* Hf4S7Se (Cm): r²SCAN+D3(BJ) reciprocal of the direction-averaged inverse hole effective mass 0.775 m_e
* monoclinic Mg₂Pb₅S₅Se₂ (Cm), neutral Se antisite on the Pb site (site 5 of 5), 42-atom supercell: sX-LDA calculated largest Eg near the Fermi energy 0.511 eV, calculated occupied-unoccupied gap 0.511 eV
* monoclinic ordered Hf₀.₇₅Zr₀.₂₅PdGe (Cm): r²SCAN density of states N(E) averaged over approximately EF ± 0.4 eV 0.240 states/eV per atom, enthalpy of mixing ΔH_mix from the P63mc end members ZrPdGe and HfPdGe -0.496 meV atom⁻¹
* orthorhombic Y₂Co₂Zn(100) slab (Immm), 8.1-Å-thick slab: HSE06 (remark: doubtful: it includes the strain energy of another functional's geometry) surface energy γ 1.38 J/m^2
* orthorhombic TiRuGe (Pnma), As on the Ge site, 1 out of 8: r²SCAN density of states N(E) averaged over approximately EF ± 0.4 eV 0.487 states/eV per atom
* triclinic Li₃Hg₂In₃Se₆S₂ (P1): r²SCAN reciprocal of the direction-averaged inverse hole effective mass 0.456 m_e, Hill shear modulus 14.97 GPa, Young's modulus E in the Hill approximation 39.81 GPa, enthalpy of mixing ΔH_mix from the P4̄ end members Li₃Hg₂In₃Se₈ and Li₃Hg₂In₃S₈ 1.927 meV atom⁻¹, VRH Poisson's ratio 0.329, polycrystalline longitudinal elastic wave velocity vl 3.371 km s⁻¹
* rhombohedral Zr₂MoFe₃ (R3̄m): HSE06 density of states N(E) averaged over approximately EF ± 0.4 eV 0.520 states/eV per atom, largest local spin magnetic moment μ_spin 2.971 Bohr magnetons
* trigonal PtAuGa₂ (P3̄m1), Ag on the Au site, 1 out of 9: HSE06 density of states N(E) averaged over approximately EF ± 0.4 eV 0.313 states/eV per atom
* tetragonal Co₈Sn (I4/mmm): MACE-MPA-0 (machine-learned potential) mean atomic volume 11.9 Å^3/atom
* Ag5F3Br2 (C2/m), (100) surface, 5.1 Å film: PBEsol electron affinity 5.04 eV
* tetragonal KBe₄As₃ (P4/mmm), neutral Be vacancy, 32-atom supercell: revTPSS calculated occupied-unoccupied gap 0.000 eV
* tetragonal Sc₃Co₂Zn (P4/mmm): PBEsol (remark: without LO-TO splitting) maximum zone-center phonon frequency (no LO-TO splitting) 284 1/cm
* Sr2AlNbO6 (Fm-3m), P substituting for O, 1 in 24: HSE06 calculated largest Eg near the Fermi energy 1.793 eV, calculated occupied-unoccupied gap 0.677 eV, total magnetic moment per cell 1 Bohr magnetons, largest local spin magnetic moment μ_spin 0.330 Bohr magnetons
* tetragonal Ga₃Fe₅N (I4mm): r²SCAN density of states N(E) averaged over approximately EF ± 0.4 eV 0.671 states/eV per atom, DOS spin polarization near EF -39.38 %, largest local spin magnetic moment μ_spin 2.240 Bohr magnetons
* rhombohedral ScAlCl₆ (R3), 2D sheet, 2 monolayers: LDA electron affinity 4.51 eV
* HfRhAl (Pnma): HSE06 (remark: doubtful: it includes the strain energy of another functional's geometry) formation energy per atom -1.02 eV per atom
* Mn3SnC (Cmcm): PBEsol formation energy per atom -0.01 eV per atom
* tetragonal K₂NaTiOF₅ (I4mm): HSE06 formation energy per atom -3.18 eV per atom
* monoclinic La₂NiAu₂(001) slab (C2/m), 10.5-Å-thick slab: vdW-DF3-opt2 density of states N(E) averaged over approximately EF ± 0.2 eV 0.872 states/eV per atom
* cubic Mg₆SnO₈ (Fm3̄m): PBEsol formation energy per atom -2.56 eV per atom
* hexagonal BaGa₅(101̄0) slab (P6/mmm), 7.9-Å-thick slab: r²SCAN+SOC calculated band gap 0.00 eV
* tetragonal ordered Hf₀.₂Ti₀.₈N (I4/mmm), Ta on the Hf site, 1 out of 5: r²SCAN unit cell dimension a 3.043 Å, cell parameter along the c axis 21.48 Å, average nearest-neighbor distance at the 6-coordinate dopant site 2.156 Å, volumetric strain based on volume per atom -0.532 %
* Mo4SSe4Te3 (Cm), neutral Se vacancy (site 2 of 4), 24-atom cell, from the pure elements: vdW-DF2 (remark: doubtful: it includes the strain energy of another functional's geometry) E_f 2.36 eV
* orthorhombic MgPtPd₄ (Cmmm): mBEEF density of states N(E) averaged over approximately EF ± 0.2 eV 0.938 states/eV per atom